formula & symmetry & system & method & remark & result \\
\hline
Be2SeTe & I-42d & +2.25% biaxial strain in the (100) plane & GFN1-xTB (tight binding) & - & energy relative to the unstrained cell 9.023 meV/atom; mean in-plane stress, positive in tension 3.253 GPa \\
Br2Sr2Te & No. 166 & +1.5% strain applied along the [0001] axis & MACE-MPA-0+D3(BJ) (machine-learned potential) & - & energy relative to the unstrained cell 0.198 meV/atom; uniaxial stress, positive in tension 0.110 GPa \\
CsLiSnBr4Cl2 & C2 & -2% biaxial strain in the (001) plane & PET-MAD-S 1.6 (machine-learned potential) & - & energy relative to the unstrained cell 2.360 meV/atom; mean in-plane stress, positive in tension -0.555 GPa \\
scandium orthoniobate (ScNbO4) & No. 36 & +1.6% equibiaxial strain in (001) & PBEsol & - & energy relative to the unstrained cell 5.564 meV/atom; mean in-plane stress, positive in tension 4.364 GPa \\
Al4P2AsSb & Amm2 & -1.5% biaxial strain in the (001) plane & LDA & - & energy relative to the unstrained cell 3.695 meV/atom; mean in-plane stress, positive in tension -1.767 GPa \\
YScIn2N4 & P2/m & +1.2% biaxial strain in the (001) plane & TM & - & energy relative to the unstrained cell 3.950 meV/atom; mean in-plane stress, positive in tension 4.390 GPa \\
B1 burnt lime & - & [110] axis strained by +1.6%, remaining dimensions unchanged & r2SCAN+D3(BJ) & - & energy relative to the unstrained cell 2.436 meV/atom; uniaxial stress, positive in tension 3.535 GPa \\
Gd3GaO & Pm-3m & -3.6% uniaxial strain along [001], other dimensions held & MACE-MPA-0 (machine-learned potential) & not the ground state & energy relative to the unstrained cell 15.37 meV/atom; uniaxial stress, positive in tension -6.536 GPa \\
Co3CuAl2 & P4mm & -3% biaxial strain in the (001) plane & MACE-MPA-0 (machine-learned potential) & - & energy relative to the unstrained cell 5.518 meV/atom; mean in-plane stress, positive in tension -2.203 GPa \\
B3N2P & No. 119 & -2.4% strain applied along the [110] axis & GAM & - & energy relative to the unstrained cell 7.204 meV/atom; uniaxial stress, positive in tension -12.00 GPa \\
AcN4PZn2 & No. 121 & +1.5% equibiaxial strain in (100) & PET-MAD-S 1.6+D3(BJ) (machine-learned potential) & - & energy relative to the unstrained cell 3.881 meV/atom; mean in-plane stress, positive in tension 3.297 GPa \\
SrInClBr2 & P21/m & -2.4% biaxial strain in the (001) plane & MACE-MPA-0 (machine-learned potential) & - & energy relative to the unstrained cell 3.229 meV/atom; mean in-plane stress, positive in tension -0.600 GPa \\
CsRbAu2Te2Se4 & C2 & -0.5% uniaxial strain along [100] & r²SCAN & - & energy relative to the unstrained cell 0.064 meV/atom; uniaxial stress, positive in tension -0.118 GPa \\
BGaNP & No. 156 & -3% equibiaxial strain in (10-10) & vdW-DF-cx & - & energy relative to the unstrained cell 28.91 meV/atom; mean in-plane stress, positive in tension -13.53 GPa \\
arsenopyrite-type AsFeTe & - & [010] axis strained by -3%, remaining dimensions unchanged & PBEsol & - & energy relative to the unstrained cell 16.64 meV/atom; uniaxial stress, positive in tension -10.60 GPa \\
Ge5Si3 & No. 8 & +1% equibiaxial strain in (010) & PBEsol & - & energy relative to the unstrained cell 2.377 meV/atom; mean in-plane stress, positive in tension 1.739 GPa \\